AlSi3Sr2 in Imm2, orthorhombic by DFT (r2SCAN) → total magnetic moment per atom 0.00 μB/atom
CsCuS3Sc in Cmcm, orthorhombic by hybrid DFT (HSE06) → calculated energy gap 0.21 eV
InS6Sc3 in C2, monoclinic, temperature: 600 by DFT (r2SCAN) → maximum directional lattice thermal conductivity at 600 K from the Boltzmann transport equation with r2SCAN 1.44 W m⁻¹ K⁻¹, isotope-pure κph at T = 600 K, averaged over directions (BTE, r2SCAN) 1.20 W m⁻¹ K⁻¹, four-phonon (4ph) share of scattering among the phonons responsible for heat transport at 600 K from the Peierls–Boltzmann equation in r2SCAN 10.7 %, phonon mean-free-path at a normalised accumulated thermal conductivity of 0.5 at 600 K (Peierls–Boltzmann equation, r²SCAN) 22.0 nm, r2SCAN-BTE κl ∥ a at 600 K 1.18 W m⁻¹ K⁻¹, lattice thermal conductivity along the b axis at 600 K (BTE, r2SCAN) 0.99 W m⁻¹ K⁻¹
Cu3Si2Sr in P6/mmm, hexagonal, (11-21) slab by DFT (r2SCAN) → electron work function 2.71 eV
smithite (AgAsS2) in C2/c, monoclinic, (001) slab by DFT (r2SCAN) → surface energy σ 0.10 J/m^2
half-Heusler magnesium silver antimonide by DFT (r2SCAN) → signed spin polarisation of the current (majority +, minority −) 0.00 %, min. plasma freq. over all directions 2.51 eV, maximum directional plasma frequency ωp,max 2.51 eV, resistivity–MFP product 53.0 10⁻¹⁶ Ω m², product of bulk resistivity and mean free path along the most favourable axis 53.0 10⁻¹⁶ Ω m², (ρλ)_max (worst axis) 53.0 10⁻¹⁶ Ω m²
BiMg2MnO6 in P1, triclinic by r²SCAN+U → D_calc 6.08 g/cm^3, formation energy ΔEcp relative to the most competing phases 106 meV atom⁻¹
CaFe4O6 in Cmcm, orthorhombic by r²SCAN+rVV10 → D_calc 5.25 g/cm^3, formation energy ΔEcp relative to the most competing phases 27 meV atom⁻¹, cohesive energy Ec 5.46 eV per atom
inverse spinel magnesium gallium oxide in Imma, orthorhombic by r²SCAN+rVV10 → shear modulus of elasticity 101 GPa, E 260 GPa
Au3InLi6 in P21/m, monoclinic by DFT (r2SCAN) → D_calc 7.72 g/cm^3, formation energy ΔEcp relative to the most competing phases 25 meV atom⁻¹, cohesive energy Ec 2.67 eV per atom, N(EF) 0.24 per eV per atom
Fe4O11Sr4 in Cmmm, orthorhombic, gap: own, wavelength: 365, period: 100, width: 30, height: 150 by r²SCAN, with independent particles → n (film, λ = 365 nm) 2.30, thin-film extinction coefficient (k) at λ = 365 nm 1.83
CaBi2Te4 in R-3m, temperature: 600, bands: hse06, doping: 21 by Boltzmann transport with scattering in proportion to the density of states (r²SCAN's bands fitted to HSE06's, with spin-orbit coupling) → thermopower at 600 K for hole doping of 10²¹ cm⁻³ in the DOS scattering model -24 μV/K
Ge4HfTi in Amm2, orthorhombic by DFT (r2SCAN) → calculated energy gap 0.00 eV
Al2Cu3Pd4 in I4/mmm, tetragonal, (219) slab by DFT (r2SCAN) → electron work function 4.54 eV
TiGeSi in Cmcm by DFT (r2SCAN) → λ × mean-squared phonon energy 183 meV², r2SCAN logarithmically averaged phonon energy ħω_log, with the spin-orbit coupling correction if any 27.1 meV
NbSV2 in I-42m, tetragonal by DFT (r2SCAN) → D_calc 6.78 g/cm^3, formation energy ΔEcp relative to the most competing phases 127 meV atom⁻¹, cohesive energy Ec 5.24 eV per atom, N(EF) 0.61 per eV per atom